The reaction Ru(PhEt)(Et-chd) → Ru(PhEt)* + Et-chd* (Ru(PhEt)(Et-chd) = (1-ethyl-1,4-cyclohexadiene)(ethylbenzene)ruthenium) at a full inhibitor layer of (dimethylamino)trimethylsilane (bound by SiMe3(NMe2) → SiC5H14N* + ½ H2; 1.9 per nm²) on bare Ru(0001) slab (1.57 nm² of surface per supercell) was studied in optB88-vdW//r2SCAN+rVV10 (remark: not checked against measurements; from a constrained structure, not a true saddle; the inhibitors move aside, over an unknown barrier), where its surface reaction barrier starting from the adsorbed state equals 2.88 eV.

The reaction Ru(CO)3(tmm·H)* + H2 → Ru(CO)2(tmm·H)(H2)* + CO on amorphous MoO3 with 4.1 OH per nm² (a model of molybdenum's native oxide), carrying the product of O-H* + Ru(tmm)(CO)3 → O-Ru(CO)3(tmm·H)* (1.46 nm² of surface per supercell) was studied in HSE06-D3(BJ)//r2SCAN+rVV10 (remark: not checked against measurements; one patch of a glass that a learned potential made; the ligand could probably leave far faster unaided), where its surface reaction barrier starting from the adsorbed state equals 1.50 eV and its E<sub>TS</sub> − E(separated reactants) equals 1.28 eV.

Within r2SCAN+rVV10, the reaction [C4H11O3P]* + Ru(tmm)(CO)3 → [C4H11O3P]Ru(tmm)(CO)2* + CO (Ru(tmm)(CO)3 = tricarbonyl(trimethylenemethane)ruthenium) at a full inhibitor layer of butylphosphonic acid (bound by BuPO3H2 + OH* → PC4H10O3* + H2O; 3.8 per nm²), less one molecule per cell, on amorphous RuO<sub>2</sub> film on Ru(0001) bearing 3.8 OH/nm² (model of the native oxide on Ru) (1.57 nm² of surface per supercell) (remark: not checked against measurements; an unconfirmed saddle; one patch of a glass that a learned potential made; the reference layer relaxed to a lower form) is found to have a surface reaction barrier starting from the adsorbed state of 1.77 eV.

Within rev-vdW-DF2//r2SCAN+rVV10, the reaction Mn(EtCp)2 → Mn(EtCp)* + EtCp* (Mn(EtCp)2 = bis(ethylcyclopentadienyl)manganese) on TiN(100) (clean surface) (1.16 nm² of surface per supercell) (remark: r2SCAN+rVV10 missed its lab check on barriers; a higher saddle may lie on the way; a lower path may exist; a structure isn't fully relaxed; crowded by its periodic images; the adsorbed molecule has a nearly broken bond) is found to have a surface reaction barrier starting from the adsorbed state of -0.10 eV.

Within HSE06-D3(BJ)//r2SCAN+rVV10, the reaction acetone → acetone* (bound by its C and its O, with one of the surface's OH pulled off it and onto the C in the product's settled form) on amorphous Al<sub>2</sub>O<sub>3</sub> surface with an OH density of 7.2 nm⁻² (1.11 nm² of surface per supercell) (remark: r2SCAN+rVV10 missed its lab check on barriers; a lower path may exist; includes a surface proton's move; one patch of a glass that a learned potential made; the slab has a lower form) is found to have a surface reaction barrier starting from the adsorbed state of 1.15 eV.

The reaction Ru(chd)(CO)3 → C9H7O3Ru* + H* (by C-H scission, on the surface's metal atoms; Ru(chd)(CO)3 = tricarbonyl(1,3-cyclohexadiene)ruthenium) on bare TaN(100) (cubic, distorted) (1.54 nm² of surface per supercell) was studied in optB88-vdW//r2SCAN+rVV10 (remark: r2SCAN+rVV10 missed its lab check on barriers; a structure isn't fully relaxed; its electronic state is in doubt; other bonds change too; the ideal slab's distortion is peculiar to this cell), where its surface reaction barrier starting from the adsorbed state equals 1.25 eV and its E<sub>TS</sub> − E(separated reactants) equals -1.65 eV.

The reaction C4H11O3Si* + H2 → Si(nBu)(OH)3 + H* at a full inhibitor layer of butyltrihydroxysilane (bound by Si(nBu)(OH)3 → SiC4H11O3* + H*; 2.8 per nm²) on methylated a-SiO<sub>2</sub> representing SiOCH, with surface densities of 2.8 nm⁻² for Si-CH<sub>3</sub> and 1.4 nm⁻² for OH (1.45 nm² of surface per supercell) was studied in ωB97M-V//r2SCAN+rVV10 (remark: r2SCAN+rVV10 missed its lab check on layers' densities and losses; one patch of a glass that a learned potential made; the slab may have a lower form), where its surface reaction barrier starting from the adsorbed state equals 2.71 eV, its E<sub>TS</sub> − E(separated reactants) equals 2.60 eV, its reaction energy from the separated reactants to the adsorbed products equals 1.41 eV, its reaction energy between isolated reactants and isolated products equals 2.40 eV and its by-product desorption energy equals 0.99 eV.

Within optB88-vdW//r2SCAN+rVV10, the reaction O-H* + RuO4 → O-RuO3(OH)* on amorphous InGaZnO4 with 6.9 OH per nm² (1.16 nm² cell) (remark: r2SCAN+rVV10 missed its lab check on barriers; its electronic state is in doubt; one patch of a glass that a learned potential made; the slab has a lower form) is found to have a surface reaction barrier starting from the adsorbed state of 1.21 eV and an E<sub>TS</sub> − E(separated reactants) of 0.39 eV.

The reaction MoO2(acac)* + H2 → MoHO2* + Hacac on hydroxylated monoclinic ZrO2(-111), with 4.5 bridging OH per nm², carrying the product of O-H* + MoO2(acac)2 → O-MoO2(acac)* + Hacac (1.33 nm² of surface per supercell) was studied in optB88-vdW//r2SCAN+rVV10 (remark: not checked against measurements), where its surface reaction barrier starting from the adsorbed state equals 1.50 eV, its E<sub>TS</sub> − E(separated reactants) equals 1.32 eV, its reaction energy from the separated reactants to the adsorbed products equals 0.74 eV, its reaction energy between isolated reactants and isolated products equals 1.60 eV and its by-product desorption energy equals 0.86 eV.

Within RPBE//r2SCAN+rVV10, the reaction Ru(tmm)(CO)3 → Ru(CO)3* + tmm* (Ru(tmm)(CO)3 = tricarbonyl(trimethylenemethane)ruthenium) on bare Cu(111) slab (0.88 nm² of surface per supercell) (remark: r2SCAN+rVV10 missed its lab check on barriers; a lower, reacted state exists; crowded by its periodic images; the saddle covers only part of the step; the saddle may be that of another motion) is found to have a surface reaction barrier starting from the adsorbed state of 0.20 eV.

The reaction Hf(MeCp)2Me2 → C14H19Hf* + H* (by C-H scission; Hf(MeCp)2Me2 = dimethylbis(methylcyclopentadienyl)hafnium) on clean (001) surface of C54-type TiSi<sub>2</sub> (1.57 nm² of surface per supercell) was studied in rev-vdW-DF2//r2SCAN+rVV10 (remark: r2SCAN+rVV10 missed its lab check on barriers; includes a rearrangement of the surface; the slab has a lower form), where its surface reaction barrier starting from the adsorbed state equals 0.76 eV.

Within r2SCAN+rVV10, the reaction Mo(NtBu)2(NMe2)2 → Mo(NtBu)2(NMe2)* + NMe2* (Mo(NtBu)2(NMe2)2 = bis(tert-butylimido)bis(dimethylamido)molybdenum) on bare Co(0001) slab (1.47 nm² of surface per supercell) (remark: this method missed its lab check on barriers; from a constrained structure, not a true saddle) is found to have a surface reaction barrier starting from the adsorbed state of 0.22 eV and an E<sub>TS</sub> − E(separated reactants) of -2.61 eV.

The reaction MoF6 → MoF4* + F* + F* at a full inhibitor layer of acetylacetone (enol) (bound by Hacac → C5H7O2* + ½ H2; 3.3 per nm²) on bare Mo(110) slab (1.54 nm² of surface per supercell) was studied in optB88-vdW//r2SCAN+rVV10 (remark: not checked against measurements; the adsorbed precursor is ionized, so this holds only at about one per cell; the inhibitors move aside, over an unknown barrier), where its surface reaction barrier starting from the adsorbed state equals 0.92 eV.

Within r2SCAN+rVV10, the reaction O-H* + Hf(MeCp)2Me(OMe) → O-Hf(MeCp)2(OMe)* + CH4 (Hf(MeCp)2Me(OMe) = methoxo(methyl)bis(methylcyclopentadienyl)hafnium) on dimerized Si(100)-(2×1) slab bearing one OH per dimer along one side of the row and one H per dimer along the other (1.18 nm² of surface per supercell) (remark: this method missed its lab check on barriers) is found to have a surface reaction barrier starting from the adsorbed state of 0.61 eV and an E<sub>TS</sub> − E(separated reactants) of -0.45 eV.

Within ωB97M-V//r2SCAN+rVV10, the reaction O-[C4H12NSi]* + Hf(OiPr)4 → O-Hf(OiPr)3* + [C4H12NSi]OiPr (Hf(OiPr)4 = tetraisopropoxohafnium) at a full inhibitor layer of bis(dimethylamino)dimethylsilane (bound by SiMe2(NMe2)2 + H* → SiC4H12N* + C2H7N; 1.7 per nm²), less one molecule per cell, on amorphous HfO<sub>2</sub> surface with an OH density of 6.7 nm⁻² (1.19 nm² of surface per supercell) (remark: not checked against measurements; crowded by its periodic images; one patch of a glass that a learned potential made) is found to have a surface reaction barrier starting from the adsorbed state of 1.48 eV.

Within HSE06-D3(BJ)//r2SCAN+rVV10, the reaction Cl* + Si3H8 → SiH3* + SiH2(SiH3)Cl on dimerized (100) face of Si<sub>0.5</sub>Ge<sub>0.5</sub> (2×1 reconstruction, every dimer atom singly Cl-terminated) (1.22 nm² of surface per supercell) (remark: r2SCAN+rVV10 missed its lab check on barriers; a lower path may exist; one random arrangement of the alloy) is found to have a surface reaction barrier starting from the adsorbed state of 1.84 eV and an E<sub>TS</sub> − E(separated reactants) of 1.41 eV.